First-principles data

PBE0-D3(BJ) predicts that the gas-phase reaction SiI3N(C(CH3)(NCH(CH3)2))(CH(CH3)2) → CH3CH(CH3)NC(CH3)NC(CH3)CH3 + SiHI3 (remark: the same calculation in ωB97M-V missed its lab check on main-group barriers) has an enthalpy barrier at 298 K for one step of 196.3 kJ mol⁻¹ and an entropy of activation at 298 K and 1 bar for a single step of -7 J/(mol K).

rev-vdW-DF2 gives the surface reaction SiH3F_ads → SiH2F_ads + H_ads on single-crystal Mo(110) (remark: this method missed its lab check; it probably has a faster way to split) a transition-state energy relative to the adsorbed reactant of 0.01 eV and a TS energy vs. gas-phase reactant of -2.47 eV.

r²SCAN with a full core hole predicts that an O atom (neighbours Zn at 1.93 Å (which has 4 O), Zn at 1.96 Å (2 O), Zn at 1.97 Å (5 O), In at 2.12 Å (5 O); 3.06 Å from the defect) at an O vacancy (charge 0; the missing O was bonded to 1 In and 3 Zn; nearest metals Zn at 1.4 Å, Zn at 1.8 Å, Zn at 1.9 Å, In at 2.3 Å and Zn at 3.0 Å) in amorphous In-Zn-O with In:Zn = 1:1 (1 eV broadening applied, energy calibrant: measured ZnO peak) (remark: such values missed their lab check; a learned potential made the glass) has an oxygen K-edge XAS onset (0.25 Mb cross-section threshold) of 532.25 eV, an O K-edge XAS centroid (528–548 eV) of 538.79 eV, an O K-edge XANES peak energy (peak 1 of 3) of 534.3 eV, an O K-edge XAS peak position (peak 2 of 3) of 536.3 eV and an E_peak (O K-edge absorption, peak 3 of 3) of 545.2 eV.

LAK on r²SCAN geometries gives N-doped SiGe (F-43m, 2.2×10²⁰ cm⁻³, 0.926% of Si sites substituted) (ordered-alloy model without spin-orbit coupling, periodic arrangement of neutral dopant atoms, undoped bulk r2SCAN cell dimensions) (remark: not checked against measurements) a theoretical VBM-referenced mean energy of the in-gap impurity band (IB) for minority spin of 0.83 eV, a theoretical onset of the impurity band in the gap (minority spin, VBM set to zero) of 0.67 eV, a theoretical top of the minority-spin in-gap impurity band relative to the VBM of 0.88 eV, an in-gap impurity band (IB) occupancy for minority spin of 1 %, a fraction of the minority-spin in-gap impurity band localized on N of 12 % and a weight on the first coordination shell of N of the minority-spin impurity band (IB) within the bandgap of 35 %.